Computed values

Crystal; System; Theory; Remark; ΔE of dissociation at 0 K [eV]
gas-phase reaction SiCl2I⁻ → SiClI + Cl⁻; -; ωB97M-V//ωB97X-D3(BJ); not checked against measurements; 2.38
gas-phase reaction CF2ClI⁻ → CF2I + Cl⁻; -; ωB97M-V//ωB97X-D3(BJ); not checked against measurements; 1.24
the gas-phase dissociation Sn(NH2)⁺ → Sn + NH2⁺; -; ωB97M-V//ωB97X-D3(BJ); "not checked against measurements; an atom's spin-orbit lowering may be too small"; 7.55
As(CF3)⁻(g) → As(g) + CF3⁻(g); -; ωB97M-V//ωB97X-D3(BJ); not checked against measurements; 2.34
gas-phase dissociation BCl3(NCMe)⁺ → BCl3⁺ + MeCN; NCMe: acetonitrile; ωB97M-V//ωB97X-D3(BJ); not checked against measurements; 2.16
anion fragmentation (Ni(OAc)2⁻ → Ni(OAc) + OAc⁻, gas phase); -; ωB97M-V//ωB97X-D3(BJ); not checked against measurements; 2.59
formation of Cl⁺ and MoH2Cl2 by cleavage of the rearranged molecular ion MoH2Cl3⁺ in the gas phase; -; ωB97M-V//ωB97X-D3(BJ); not checked against measurements; 7.76
the gas-phase dissociation ZnMePh⁺ → ZnMe + Ph⁺; -; ωB97M-V//ωB97X-D3(BJ); not checked against measurements; 3.05